DFT results

We ran r²SCAN+rVV10 on a 2-atom Pt cluster on Cu(100) (lowest form found, unreacted with the surface) (remark: this method missed its lab check) and found that its Eb = [n E_adatom/slab − E_cluster/slab − (n − 1) E_slab]/n is 0.11 eV, its E_(N−1) + E1 − EN (adsorbed clusters and isolated adatom) is 0.23 eV, its E/atom above the bulk metal is 0.59 eV and its per-atom atomisation energy of the adsorbed cluster into gas-phase atoms, leaving the clean slab is 5.52 eV.